Simulation summary

r2SCAN with independent particles and HSE06's gap run on LiSr4B3N6 [Im-3m] finished: ε∞ (IPA) = 3.91, νd = 25.7, polarization anisotropy of the absorption onset = 0.00 eV, linear absorption coefficient at a wavelength of 589 nm = 0.00 per μm
r2SCAN+rVV10 with independent particles and HSE06's gap run on Cs3TaSe4 [Pnma] finished: ε∞ (IPA) = 4.35, νd = 10.6, polarization anisotropy of the absorption onset = 0.04 eV, linear absorption coefficient at a wavelength of 589 nm = 0.00 per μm
r2SCAN+rVV10 with independent particles and r2SCAN+rVV10's gap run on Cs2RbAg3As2 [R-3m] finished: ε∞ (IPA) = 7.48, polarization anisotropy of the absorption onset = 0.18 eV
r2SCAN+rVV10 with independent particles and HSE06's gap run on K2Au2SnS4 [P-1] finished: ε∞ (IPA) = 5.08, νd = 12.6, polarization anisotropy of the absorption onset = 0.21 eV, theoretical maximum solar cell efficiency for a film 500 nm thick = 3.0 %, linear absorption coefficient at a wavelength of 589 nm = 0.00 per μm